| formula | space group | method | result |
|---|---|---|---|
| Sb$_2$Te$_2$Se | Immm | r²SCAN | ρ$_{calc}$ 6.051 g/cm³; mean NN distance 2.944 Å; length of lattice vector a 4.144 Å; length of lattice vector b 6.169 Å; unit-cell parameter c 12.40 Å; Te-site bond length averaged over the 4 nearest neighbours 3.052 Å |
| MnCoC$_2$ | Pm | r²SCAN | ρ$_{calc}$ 6.742 g/cm³; mean NN distance 1.734 Å; length of lattice vector a 3.706 Å; length of lattice vector b 2.566 Å; unit-cell parameter c 3.784 Å; conventional-cell β 109.3 deg |
| NbCo$_3$Ti$_2$ | P4/mmm | GGA-PBEsol | ρ$_{calc}$ 7.849 g/cm³; mean NN distance 2.499 Å; length of lattice vector a 2.872 Å; unit-cell parameter c 9.373 Å; Ti-site bond length averaged over the 8 nearest neighbours 2.482 Å |
| IrCo$_3$ | C2/m | r²SCAN | ρ$_{calc}$ 12.73 g/cm³; mean NN distance 2.524 Å; length of lattice vector a 8.477 Å; length of lattice vector b 2.627 Å; unit-cell parameter c 4.403 Å; conventional-cell β 100.9 deg |